First-principles data

1. Aurivillius-phase BaBi2Ta2O9 in I4/mmm: DFT-r2SCAN density 9.18 g cm⁻³, formation energy with respect to competing phases 17 meV/atom, cohesion energy 5.99 eV per atom